amorphous InGaZnO4 quenched at 270 K/ps, O atom (bonded to 1 In, 2 Ga and 1 Zn; 3.73 Å from the defect) at interstitial H (charge +1; as a hydroxyl; nearest metals Ga at 2.3 Å, Zn at 2.5 Å, Zn at 2.6 Å, Ga at 2.6 Å and Zn at 2.8 Å) / HSE06 on r²SCAN geometries (remark: such values missed their lab check; a learned potential made the glass; includes a lasting rearrangement of the glass) / ¹⁷O NMR quadrupolar coupling parameter C_Q: 3.83 MHz
amorphous multicomponent oxide with In, Ga and Zn cations in a mole ratio of 1:4:1, O atom (bonded to 3 Ga; 3.17 Å from the defect) at interstitial H (charge +1; as a hydroxyl; nearest metals In at 2.4 Å, Ga at 2.5 Å, Ga at 2.6 Å, Ga at 2.8 Å and Ga at 3.0 Å) / LAK on r²SCAN geometries (remark: such values missed their lab check; a learned potential made the glass) / ¹⁷O NMR quadrupolar coupling parameter C_Q: 5.51 MHz
amorphous GaZnO_x (Ga/Zn = 1/2), O atom (bonded to 1 Ga and 3 Zn; 3.10 Å from the defect) at an O vacancy holding one H (charge +1; as H on metal; the missing O was bonded to 2 Ga and 1 Zn; nearest metals Ga at 1.7 Å, Zn at 2.9 Å, Ga at 3.0 Å, Zn at 3.4 Å and Zn at 3.4 Å) / LAK on r²SCAN geometries (remark: such values missed their lab check; a learned potential made the glass) / ¹⁷O NMR quadrupolar coupling parameter C_Q: 2.59 MHz
amorphous In-Ga-Zn oxide (In:Ga:Zn = 2:1:1), O atom (neighbours Ga at 1.82 Å (which has 4 O), Zn at 1.99 Å (4 O), In at 2.09 Å (5 O); 2.85 Å from the defect) at an O vacancy (charge +2; the missing O was bonded to 2 In and 1 Ga; nearest metals In at 2.2 Å, Ga at 2.9 Å, Zn at 3.2 Å, In at 3.4 Å and Ga at 3.8 Å) / r2SCAN meta-GGA (remark: such values missed their lab check; a learned potential made the glass) / ¹⁷O NMR quadrupolar coupling parameter C_Q: 5.74 MHz / EFG asymmetry parameter η: 0.22